Calculations on La2InSi2 in Pbam (r2SCAN-relaxed structure, c < a < b) with HSE yield a ballistic conductance per area (across the (001) plane) of 0.334 ×10¹⁵ S/m², a ballistic conductance per area (across the (100) plane) of 0.154 ×10¹⁵ S/m², a ballistic conductance per area (across the (010) plane) of 0.181 ×10¹⁵ S/m², a ballistic conductance per area (across the (110) plane) of 0.161 ×10¹⁵ S/m², a ballistic conductance per area (across the (101) plane) of 0.296 ×10¹⁵ S/m² and a ballistic conductance per area (across the (011) plane) of 0.323 ×10¹⁵ S/m².

Calculations on InTaS2 in P63/mmc (r2SCAN structure) with GGA-PBEsol (remark: without dispersion, so weakly bound layers or chains may lie too far apart) yield a ballistic conductance per area (across the (0001) plane) of 0.216 ×10¹⁵ S/m², a ballistic conductance per area (across the (10-10) plane) of 0.353 ×10¹⁵ S/m², a ballistic conductance per area (across the (11-20) plane) of 0.349 ×10¹⁵ S/m² and a ballistic conductance per area (across the (10-11) plane) of 0.357 ×10¹⁵ S/m².

With r2SCAN + spin-orbit coupling, we obtain for Chevrel-phase Mo3Se4 (at the r2SCAN equilibrium geometry) a ballistic conductance per area (across the (0001) plane) of 0.0677 ×10¹⁵ S/m², a ballistic conductance per area (across the (10-10) plane) of 0.0868 ×10¹⁵ S/m², a ballistic conductance per area (across the (11-20) plane) of 0.0863 ×10¹⁵ S/m² and a ballistic conductance per area (across the (10-11) plane) of 0.0793 ×10¹⁵ S/m².

Calculations on Pd5Al3 in Pbam (r2SCAN structure, axes c < a < b) with r2SCAN + spin-orbit coupling yield a ballistic conductance per area (across the (001) plane) of 0.462 ×10¹⁵ S/m², a ballistic conductance per area (across the (100) plane) of 0.394 ×10¹⁵ S/m², a ballistic conductance per area (across the (010) plane) of 0.413 ×10¹⁵ S/m², a ballistic conductance per area (across the (110) plane) of 0.395 ×10¹⁵ S/m², a ballistic conductance per area (across the (101) plane) of 0.431 ×10¹⁵ S/m² and a ballistic conductance per area (across the (011) plane) of 0.465 ×10¹⁵ S/m².

With LAK, we obtain for Lu3Os in Pnma (r2SCAN-relaxed structure, c < a < b) a ballistic conductance per area (across the (111) plane) of 0.212 ×10¹⁵ S/m².

Calculations on Y6Pt13Ga4 in Im-3m (at the r2SCAN equilibrium geometry) with LAK yield a ballistic conductance per area (across the (001) plane) of 0.245 ×10¹⁵ S/m², a ballistic conductance per area (across the (110) plane) of 0.250 ×10¹⁵ S/m² and a ballistic conductance per area (across the (111) plane) of 0.254 ×10¹⁵ S/m².

With GGA-PBEsol, we obtain for Cs2In3 in I4/mmm (at the r2SCAN equilibrium geometry) (remark: its Fermi surface is small, so slight doping could change this greatly; it has a gap, or nearly one, in some functional, so may be no metal) a ballistic conductance per area (across the (001) plane) of 0.0170 ×10¹⁵ S/m², a ballistic conductance per area (across the (100) plane) of 0.0424 ×10¹⁵ S/m², a ballistic conductance per area (across the (110) plane) of 0.0387 ×10¹⁵ S/m², a ballistic conductance per area (across the (101) plane) of 0.0395 ×10¹⁵ S/m² and a ballistic conductance per area (across the (111) plane) of 0.0375 ×10¹⁵ S/m².

Calculations on Nb3Al2N in P4132 (r2SCAN structure) with HSE yield a ballistic conductance per area (across the (001) plane) of 0.169 ×10¹⁵ S/m², a ballistic conductance per area (across the (110) plane) of 0.173 ×10¹⁵ S/m² and a ballistic conductance per area (across the (111) plane) of 0.175 ×10¹⁵ S/m².

Calculations on C16 Zr2Ni (at the r2SCAN equilibrium geometry) with HSE yield a ballistic conductance per area (across the (001) plane) of 0.408 ×10¹⁵ S/m², a ballistic conductance per area (across the (100) plane) of 0.482 ×10¹⁵ S/m², a ballistic conductance per area (across the (110) plane) of 0.480 ×10¹⁵ S/m², a ballistic conductance per area (across the (101) plane) of 0.452 ×10¹⁵ S/m² and a ballistic conductance per area (across the (111) plane) of 0.471 ×10¹⁵ S/m².

With GGA-PBEsol, we obtain for ScIr3B4 in P63/m (r2SCAN structure) a ballistic conductance per area (across the (0001) plane) of 0.169 ×10¹⁵ S/m², a ballistic conductance per area (across the (10-10) plane) of 0.128 ×10¹⁵ S/m², a ballistic conductance per area (across the (11-20) plane) of 0.127 ×10¹⁵ S/m² and a ballistic conductance per area (across the (10-11) plane) of 0.159 ×10¹⁵ S/m².

With GGA-PBEsol, we obtain for WP2 in Cmc21 (r2SCAN structure, axes a < c < b) a ballistic conductance per area (across the (111) plane) of 0.199 ×10¹⁵ S/m².

Calculations on Zr3Au2Al in Fd-3m (at the r2SCAN equilibrium geometry) with r2SCAN + spin-orbit coupling yield a ballistic conductance per area (across the (001) plane) of 0.225 ×10¹⁵ S/m², a ballistic conductance per area (across the (110) plane) of 0.220 ×10¹⁵ S/m² and a ballistic conductance per area (across the (111) plane) of 0.223 ×10¹⁵ S/m².

Calculations on C54 TiGe2 in Fddd (r2SCAN structure, axes a < b < c) with r2SCAN + spin-orbit coupling yield a ballistic conductance per area (across the (001) plane) of 0.473 ×10¹⁵ S/m², a ballistic conductance per area (across the (100) plane) of 0.574 ×10¹⁵ S/m², a ballistic conductance per area (across the (010) plane) of 0.495 ×10¹⁵ S/m², a ballistic conductance per area (across the (110) plane) of 0.553 ×10¹⁵ S/m², a ballistic conductance per area (across the (101) plane) of 0.543 ×10¹⁵ S/m² and a ballistic conductance per area (across the (011) plane) of 0.525 ×10¹⁵ S/m².

Calculations on LuNiC2 in Amm2 with r²SCAN (remark: not checked against measurements; the lattice has imaginary phonons at 295 K in one or more functionals) yield a ballistic conductance per area (across the (111) plane) of 0.432 ×10¹⁵ S/m² and a ballistic conductance per area (mean over all planes) of 0.356 ×10¹⁵ S/m².

With HSE, we obtain for B19 MoIr (r²SCAN geometry, b < a < c setting) a ballistic conductance per area (across the (111) plane) of 1.12 ×10¹⁵ S/m².

Calculations on SrAu3In3 in Pmmn (r2SCAN structure, axes a < b < c) with r2SCAN + spin-orbit coupling yield a ballistic conductance per area (across the (001) plane) of 0.312 ×10¹⁵ S/m², a ballistic conductance per area (across the (100) plane) of 0.464 ×10¹⁵ S/m², a ballistic conductance per area (across the (010) plane) of 0.372 ×10¹⁵ S/m², a ballistic conductance per area (across the (110) plane) of 0.446 ×10¹⁵ S/m², a ballistic conductance per area (across the (101) plane) of 0.440 ×10¹⁵ S/m² and a ballistic conductance per area (across the (011) plane) of 0.353 ×10¹⁵ S/m².

Calculations on NbS in P-6m2 (at the r2SCAN equilibrium geometry) with HSE yield a ballistic conductance per area (across the (0001) plane) of 1.07 ×10¹⁵ S/m², a ballistic conductance per area (across the (10-10) plane) of 0.836 ×10¹⁵ S/m², a ballistic conductance per area (across the (11-20) plane) of 0.840 ×10¹⁵ S/m² and a ballistic conductance per area (across the (10-11) plane) of 0.953 ×10¹⁵ S/m².

With r2SCAN + spin-orbit coupling, we obtain for K6ZnBi5 in Pmmn (r2SCAN structure, axes a < c < b) (remark: without dispersion, so weakly bound layers or chains may lie too far apart; its Fermi surface is small, so slight doping could change this greatly) a ballistic conductance per area (across the (111) plane) of 0.0769 ×10¹⁵ S/m².

Calculations on Mg4Ir7As6 in Im-3m (at the r2SCAN equilibrium geometry) with HSE yield a ballistic conductance per area (across the (001) plane) of 0.234 ×10¹⁵ S/m², a ballistic conductance per area (across the (110) plane) of 0.260 ×10¹⁵ S/m² and a ballistic conductance per area (across the (111) plane) of 0.276 ×10¹⁵ S/m².

With LAK, we obtain for MoPt in Pmma (r²SCAN geometry, b < a < c setting) a ballistic conductance per area (across the (001) plane) of 0.402 ×10¹⁵ S/m², a ballistic conductance per area (across the (100) plane) of 0.693 ×10¹⁵ S/m², a ballistic conductance per area (across the (010) plane) of 0.803 ×10¹⁵ S/m², a ballistic conductance per area (across the (110) plane) of 0.847 ×10¹⁵ S/m², a ballistic conductance per area (across the (101) plane) of 0.606 ×10¹⁵ S/m² and a ballistic conductance per area (across the (011) plane) of 0.757 ×10¹⁵ S/m².

With LAK, we obtain for La3InC in Pm-3m (at the r2SCAN equilibrium geometry) a ballistic conductance per area (across the (001) plane) of 0.166 ×10¹⁵ S/m², a ballistic conductance per area (across the (110) plane) of 0.162 ×10¹⁵ S/m² and a ballistic conductance per area (across the (111) plane) of 0.164 ×10¹⁵ S/m².

Calculations on BaOs2P2 in I4/mmm (at the r2SCAN equilibrium geometry) with HSE yield a ballistic conductance per area (across the (001) plane) of 0.196 ×10¹⁵ S/m², a ballistic conductance per area (across the (100) plane) of 0.320 ×10¹⁵ S/m², a ballistic conductance per area (across the (110) plane) of 0.310 ×10¹⁵ S/m², a ballistic conductance per area (across the (101) plane) of 0.312 ×10¹⁵ S/m² and a ballistic conductance per area (across the (111) plane) of 0.305 ×10¹⁵ S/m².

Calculations on YNiGa in Pnma (r²SCAN geometry, b < a < c setting) with r2SCAN + spin-orbit coupling yield a ballistic conductance per area (across the (001) plane) of 0.364 ×10¹⁵ S/m², a ballistic conductance per area (across the (100) plane) of 0.467 ×10¹⁵ S/m², a ballistic conductance per area (across the (010) plane) of 0.524 ×10¹⁵ S/m², a ballistic conductance per area (across the (110) plane) of 0.527 ×10¹⁵ S/m², a ballistic conductance per area (across the (101) plane) of 0.437 ×10¹⁵ S/m² and a ballistic conductance per area (across the (011) plane) of 0.492 ×10¹⁵ S/m².

Calculations on half-Heusler MgNiSb with HSE (remark: not checked against measurements) yield a ballistic conductance per area (across the (001) plane) of 0.711 ×10¹⁵ S/m², a ballistic conductance per area (across the (110) plane) of 0.699 ×10¹⁵ S/m², a ballistic conductance per area (across the (111) plane) of 0.741 ×10¹⁵ S/m² and a ballistic conductance per area (mean over all planes) of 0.718 ×10¹⁵ S/m².

With LAK, we obtain for Heusler ScNi2Sn (at the r2SCAN equilibrium geometry) a ballistic conductance per area (across the (001) plane) of 0.498 ×10¹⁵ S/m², a ballistic conductance per area (across the (110) plane) of 0.562 ×10¹⁵ S/m² and a ballistic conductance per area (across the (111) plane) of 0.594 ×10¹⁵ S/m².

With GGA-PBEsol, we obtain for ZrIn2 in I41/amd (at the r2SCAN equilibrium geometry) a ballistic conductance per area (across the (001) plane) of 0.284 ×10¹⁵ S/m², a ballistic conductance per area (across the (100) plane) of 0.361 ×10¹⁵ S/m², a ballistic conductance per area (across the (110) plane) of 0.362 ×10¹⁵ S/m², a ballistic conductance per area (across the (101) plane) of 0.358 ×10¹⁵ S/m² and a ballistic conductance per area (across the (111) plane) of 0.361 ×10¹⁵ S/m².

Calculations on Cr5B3 in I4/mcm (at the r2SCAN equilibrium geometry) with HSE yield a ballistic conductance per area (across the (001) plane) of 0.852 ×10¹⁵ S/m², a ballistic conductance per area (across the (100) plane) of 0.757 ×10¹⁵ S/m², a ballistic conductance per area (across the (110) plane) of 0.765 ×10¹⁵ S/m², a ballistic conductance per area (across the (101) plane) of 0.805 ×10¹⁵ S/m² and a ballistic conductance per area (across the (111) plane) of 0.788 ×10¹⁵ S/m².

Calculations on Pd2As in P-62m (r2SCAN structure) with GGA-PBEsol yield a ballistic conductance per area (across the (0001) plane) of 0.515 ×10¹⁵ S/m², a ballistic conductance per area (across the (10-10) plane) of 0.529 ×10¹⁵ S/m², a ballistic conductance per area (across the (11-20) plane) of 0.528 ×10¹⁵ S/m² and a ballistic conductance per area (across the (10-11) plane) of 0.516 ×10¹⁵ S/m².

Calculations on YWC2 in Pnma (r²SCAN geometry, b < a < c setting) with HSE yield a ballistic conductance per area (across the (001) plane) of 0.341 ×10¹⁵ S/m², a ballistic conductance per area (across the (100) plane) of 0.241 ×10¹⁵ S/m², a ballistic conductance per area (across the (010) plane) of 0.390 ×10¹⁵ S/m², a ballistic conductance per area (across the (110) plane) of 0.362 ×10¹⁵ S/m², a ballistic conductance per area (across the (101) plane) of 0.281 ×10¹⁵ S/m² and a ballistic conductance per area (across the (011) plane) of 0.383 ×10¹⁵ S/m².

Calculations on Zr5CdPb3 in P63/mcm (at the r2SCAN equilibrium geometry) with r²SCAN yield a ballistic conductance per area (across the (0001) plane) of 0.487 ×10¹⁵ S/m², a ballistic conductance per area (across the (10-10) plane) of 0.198 ×10¹⁵ S/m², a ballistic conductance per area (across the (11-20) plane) of 0.202 ×10¹⁵ S/m² and a ballistic conductance per area (across the (10-11) plane) of 0.416 ×10¹⁵ S/m².

With GGA-PBEsol, we obtain for Ga in Cmcm (remark: not checked against measurements; the lattice has imaginary phonons at 295 K in one or more functionals) a ballistic conductance per area (across the (111) plane) of 1.13 ×10¹⁵ S/m² and a ballistic conductance per area (mean over all planes) of 1.10 ×10¹⁵ S/m².

Calculations on NaPd3O4 in Pm-3n (at the r2SCAN equilibrium geometry) with r2SCAN + spin-orbit coupling yield a ballistic conductance per area (across the (001) plane) of 0.317 ×10¹⁵ S/m², a ballistic conductance per area (across the (110) plane) of 0.346 ×10¹⁵ S/m² and a ballistic conductance per area (across the (111) plane) of 0.365 ×10¹⁵ S/m².